Compound, Space group, System, Theory, Result
AlInP2, "I-42d, #122", electrons, HSE06 + spin-orbit coupling, peak relaxation-time-normalized power factor at 300 K 8.7 ×10¹⁰ W/(m K² s); peak relaxation-time-normalized power factor at 600 K 30 ×10¹⁰ W/(m K² s); peak relaxation-time-normalized power factor at 900 K 70 ×10¹⁰ W/(m K² s)
SrCa2N2, P-3m1, -, DFT-r2SCAN, vibrational Helmholtz energy A_vib at 50 K 44 meV/atom; vibrational Helmholtz energy A_vib at 100 K 41 meV/atom; vibrational Helmholtz energy A_vib at 200 K 27 meV/atom; vibrational Helmholtz energy A_vib at 298 K 3 meV/atom; vibrational Helmholtz energy A_vib at 600 K -111 meV/atom; vibrational Helmholtz energy A_vib at 1000 K -319 meV/atom